DFT results

Within rev-vdW-DF2, a cluster of 5 Ag atoms on adsorbate-free Ge(100) in the p(2×2) buckled-dimer reconstruction (lowest form found, unreacted with the surface) (remark: the same calculation in r2SCAN+rVV10 missed its lab check; may include a change of the surface itself; an atom lies within the surface) is found to have an energy to detach one atom as an isolated adatom of 0.53 eV.